Calculated properties

| Compound | Space group | Case | Method | Remark | Result |
|---|---|---|---|---|---|
| Bi2Sb4SeTe8 | - | neutral Te-on-Bi antisite defect (next to 2 Se and 4 Te) in a sheet, supercell of 30 atoms | SG4 | doubtful | E_vac − E_F 4.5 eV |
| hexagonal Ti3Ir2In3 (10-10) surface | No. 189 | 19.0 Å thin film | DFT-r2SCAN | - | density of states N(E) averaged over approximately E_F ± 0.2 eV 0.477 states/eV per atom |
| tetragonal ScZr3Pd12 | No. 123 | Co at the Pd position (site 4 of 5), 1 of 24 replaced | DFT-PBEsol | - | density of states N(E) averaged over approximately E_F ± 0.4 eV 0.279 states/eV per atom; spin polarization around the Fermi energy -29.54 %; M_tot per cell 0.645 μ_B; largest on-site spin moment 0.737 μ_B |
| La2Ru2SnSi | P4mm | - | DFT-PBEsol | - | density of states N(E) averaged over approximately E_F ± 0.4 eV 0.727 states/eV per atom; modulus of rigidity (Hill average) 34.03 GPa; Young's modulus (Voigt–Reuss–Hill average) 88.98 GPa; C11 157.5 GPa; C12 71.81 GPa; C13 40.91 GPa |
| monoclinic ZrPt2S2Se4 | No. 8 | 2D slab, thickness of 2 layers | optB88-vdW | - | m_e* 0.58 m0 |
| Co2Hf3Si4 | C2/m | (110) surface, 3.6 Å film | DFT-r2SCAN | - | E_surf 2.1 J m⁻² |
| six-layer hexagonal BaRuO3 | - | Cu at the Ru position (site 2 of 2), 1 of 6 replaced | DFT-r2SCAN | - | spin polarization around the Fermi energy 8.14 % |
| tetragonal ordered HgSe0.2Te0.8 | No. 82 | - | PET-OMat-S+D3(BJ) (machine-learned potential) | - | modulus of rigidity (Hill average) 13.33 GPa; Young's modulus (Voigt–Reuss–Hill average) 35.95 GPa; C11 53.53 GPa; C12 29.98 GPa; C13 34.88 GPa; C33 49.90 GPa |
| rhombohedral Be3Nb | No. 166 | - | HISS | - | density of states N(E) averaged over approximately E_F ± 0.4 eV 0.204 states/eV per atom |
| monoclinic CdZnSiO4 | No. 8 | - | DFT-r2SCAN | - | a-axis length 10.41 angstrom; b lattice parameter 5.654 angstrom; unit cell dimension c 6.200 angstrom |
| tetragonal Sc4MoAl3 | No. 139 | neutral missing Al atom (8-fold site), supercell of 32 atoms | DFT-PBEsol | - | density of states N(E) averaged over approximately E_F ± 0.4 eV 0.705 states/eV per atom |
| tetragonal FrAlGe | No. 129 | Si at the Ge position, 1 of 8 replaced | DFT-HSE06 | doubtful | density of states N(E) averaged over approximately E_F ± 0.4 eV 0.099 states/eV per atom |
| monoclinic ordered Hg0.25Zn0.75Te | No. 8 | - | DFT-r2SCAN | - | formation energy per atom -0.5 eV/atom |
| orthorhombic Pb3ZnSTe3 | No. 38 | Br at the S position, 1 of 4 replaced | DFT-r2SCAN | - | a-axis length 4.484 angstrom; b lattice parameter 11.96 angstrom; unit cell dimension c 9.832 angstrom; average bond length at the dopant site (4 nearest neighbors) 3.078 angstrom; ΔV_atom/V_atom 1.194 % |
| rhombohedral Ti2VMoC4 | No. 160 | - | DFT (LDA) | - | density of states N(E) averaged over approximately E_F ± 0.2 eV 0.461 states/eV per atom |
| orthorhombic La5FeAg2 (0 1 0) surface | No. 55 | 12.2 Å thin film | HISS | doubtful: it includes the strain energy of another functional's geometry | E_surf 0.6 J m⁻² |